Calculated properties

| Formula | System | Functional | Remark | Result |
|---|---|---|---|---|
| reaction RhCp(CO)2* → Rh(CO)2* + (Cp)* on Rh(211) precovered with 7.9 NH per nm² | periodic surface cell of 1.78 square nanometres | r²SCAN+rVV10//rev-vdW-DF2 | the same calculation in rev-vdW-DF2 missed its lab check on clean surfaces' barriers; an adsorbate's ring lies on the surface, and has nearly left its metal; the slab's lower magnetic state isn't used | activation barrier from the adsorbed reactant 1.25 eV |
| P diffusion into the Al-terminated Al3Ti(110) surface | 1.4 P atoms per nm², from the lowest-energy adsorption site to the lowest-energy subsurface site at depth ≤ 2.15 Å | RPBE on rescaled rev-vdW-DF2 geometries | not checked against measurements; the saddle leads to a state with a displaced host atom | overall barrier (without zero-point energy) 2.05 eV |
| zinc blende Al0.75Sc0.25N with C on 2.08% of the anion sites and O on 2.08% of the anion sites | stress-free, one quasi-random Al36Sc12CN46O cell | r²SCAN+rVV10 | - | effective coordination number of Al 4.0; mean bond length of Al 1.908 Å; effective coordination number of Sc 4.0; mean bond length of Sc 2.066 Å; effective coordination number of N 3.9; mean bond length of N 1.934 Å |
| aqueous cleavage of the Sn-O bond of Sn(CH3)(OH)2-OSn(OH)2CH3 (a cluster model of a tin-oxo resist) by Cl⁻ | 3 added explicit waters, c(etchant) = 1 mol/L, via initial addition of the new group to the metal | ωB97M-V/C-PCM//B3LYP-D4 | this method missed its lab check; the change with temperature is unreliable; the metal has fewer neighbors than in many solids, so may react far more easily than its film; the metal may hold too few waters; ωB97M-V's barriers on metals are below measured ones; forms with a further bridge, which can be much lower, were left out | log10 of the Eyring rate per bond in s⁻¹ (80 °C, 1 mol/L of etchant) 8.3 |